DFT results

We ran r²SCAN+rVV10//rev-vdW-DF2 on the reaction Ir(MeCp)(chd)* → Ir(MeCp)* + chd* on Ir(211) precovered with 5.5 H per nm² (1.82 nm² cell, chd: 1,3-cyclohexadiene) (remark: the same calculation in rev-vdW-DF2 missed its lab check on clean surfaces' barriers; an adsorbate's ring lies on the surface, and has nearly left its metal) and found that its activation barrier from the adsorbed reactant is 0.34 eV.

When CH3CH(CH3)OH* → CH3CH(CH3)O* + H* on Ru(0001) at a precoverage of 1.3 COD per nm² (1.59 nm² cell, cod: 1,5-cyclooctadiene) is calculated with r²SCAN+rVV10//rev-vdW-DF2 (remark: the same calculation in rev-vdW-DF2 missed its lab check on clean surfaces' barriers), the activation barrier from the adsorbed reactant is 0.59 eV.

We ran optB88-vdW//rev-vdW-DF2 on the reaction Rh(EtCp)(CO)2* → Rh(CO)2* + (EtCp)* on Rh(111) precovered with 5.7 NH per nm² (1.57 nm² cell) (remark: the same calculation in rev-vdW-DF2 missed its lab check on clean surfaces' barriers; DFT didn't follow the whole path) and found that its activation barrier from the adsorbed reactant is 1.51 eV, its energy of the transition state relative to the gas-phase reactant is -1.02 eV and its energy of the transition state less that on the clean surface, both relative to the gas is 2.02 eV.